Simulation summary

An In atom (bonded to 5 O; 3.92 Å from the defect) at an O vacancy holding one H (charge +1; as H on metal; the missing O was bonded to 2 In and 2 Zn; nearest metals Zn at 2.2 Å, Zn at 2.3 Å, In at 2.3 Å, In at 2.6 Å and In at 3.0 Å) in a-In-Zn-O (cation ratio In:Zn = 2:1) was studied in r2SCAN meta-GGA (remark: such values missed their lab check, which had only other elements; a learned potential made the glass), where its ¹¹⁵In C_Q equals -263 MHz and its asymmetry parameter η of the electric field gradient tensor equals 0.89.
Within LAK on r2SCAN geometries, an In atom (bonded to 6 O at 2.10 to 2.42 Å) in amorphous In-Ga oxide (In:Ga = 2:1) (defect-free, quenched sample 5) (remark: such values missed their lab check, which had only other elements; a learned potential made the glass) is found to have a ¹¹⁵In C_Q of 192 MHz.
Within LAK on r2SCAN geometries, an In atom (bonded to 6 O; 3.71 Å from the defect) at an O vacancy with two H 4.1 and 4.2 Å away (charge 0; as two H on metals; the missing O was bonded to 4 In; the metals nearest to the vacant site are In at 2.3 Å, In at 2.6 Å, In at 2.6 Å, In at 2.8 Å and Zn at 3.0 Å) in a-In-Zn-O (cation ratio In:Zn = 1:2) (remark: such values missed their lab check, which had only other elements; a learned potential made the glass) is found to have a ¹¹⁵In C_Q of 97 MHz.
An In atom (bonded to 5 O; 2.89 Å from the defect) at an O vacancy holding two H (charge 0; as two H on metals; the missing O was bonded to 3 In; nearest metals In at 2.1 Å, In at 2.2 Å, In at 2.2 Å, In at 3.0 Å and In at 3.4 Å) in a-In–Ga–Zn–O with cation ratio In:Ga:Zn = 4:1:1 was studied in LAK on r2SCAN geometries (remark: such values missed their lab check, which had only other elements; a learned potential made the glass), where its ¹¹⁵In C_Q equals -144 MHz.
An In atom (neighbours O at 2.14, 2.15, 2.16 and 2.26 Å; H at 1.79 Å; nearest metal Zn at 3.04 Å; 1.79 Å from the defect) at an O vacancy holding one H (charge +1; as H on metal; the missing O was bonded to 4 In; nearest metals In at 2.0 Å, In at 2.4 Å, In at 2.4 Å, In at 2.9 Å and In at 3.4 Å) in a-In-Zn-O (cation ratio In:Zn = 5:1) was studied in r2SCAN meta-GGA (remark: such values missed their lab check, which had only other elements; a learned potential made the glass), where its ¹¹⁵In C_Q equals -318 MHz and its asymmetry parameter η of the electric field gradient tensor equals 0.66.
Within HSE06 on r2SCAN geometries, an In atom (bonded to 5 O; 3.82 Å from the defect) at an O vacancy holding one H (charge +1; as H on metal; the missing O was bonded to 2 In and 1 Ga; nearest metals Ga at 1.8 Å, In at 2.2 Å, In at 2.3 Å, In at 3.6 Å and Ga at 3.7 Å) in amorphous In-Ga-Zn oxide (In:Ga:Zn = 3:2:1) (remark: such values missed their lab check, which had only other elements; a learned potential made the glass) is found to have a ¹¹⁵In C_Q of 270 MHz.
An In atom (bonded to 5 O; 3.64 Å from the defect) at an O vacancy holding one H (charge +1; as H on metal; the missing O was bonded to 4 In; nearest metals In at 2.0 Å, In at 2.1 Å, In at 2.2 Å, In at 2.9 Å and In at 3.5 Å) in In2O3 in the amorphous phase was studied in HSE06 on r2SCAN geometries (remark: such values missed their lab check, which had only other elements; a learned potential made the glass), where its ¹¹⁵In C_Q equals -108 MHz.
Within HSE06 on r2SCAN geometries, an In atom (bonded to 5 O; 3.91 Å from the defect) at an O vacancy holding two H (charge 0; as two H on metals; the missing O was bonded to 3 In and 1 Ga; nearest metals In at 2.1 Å, Ga at 2.2 Å, In at 2.3 Å, In at 2.4 Å and In at 3.3 Å) in amorphous In-Ga oxide (In:Ga = 3:1) (remark: such values missed their lab check, which had only other elements; a learned potential made the glass) is found to have a ¹¹⁵In C_Q of 239 MHz.
An In atom (bonded to 6 O; to 7 O without the defect; 2.26 Å from the defect) at an O vacancy holding one H (charge +1; as H on metal; the missing O was bonded to 2 In and 2 Ga; nearest metals Ga at 1.6 Å, In at 2.2 Å, In at 2.3 Å, Ga at 2.6 Å and Ga at 3.6 Å) in a-In-Ga-O (cation ratio In:Ga = 1:1) was studied in HSE06 on r2SCAN geometries (remark: such values missed their lab check, which had only other elements; a learned potential made the glass), where its ¹¹⁵In C_Q equals -99 MHz.
Within r2SCAN meta-GGA, an In atom (bonded to 7 O; to 6 O without the defect; 3.92 Å from the defect) at an O vacancy holding two H (charge +2; as one H on metal and a hydroxyl; the missing O was bonded to 1 In and 2 Ga; nearest metals Ga at 1.9 Å, Ga at 2.2 Å, In at 2.8 Å, In at 3.4 Å and In at 3.5 Å) in a-In–Ga–Zn–O with cation ratio In:Ga:Zn = 3:1:1 (remark: such values missed their lab check, which had only other elements; a learned potential made the glass) is found to have a ¹¹⁵In C_Q of -236 MHz and an asymmetry parameter η of the electric field gradient tensor of 0.53.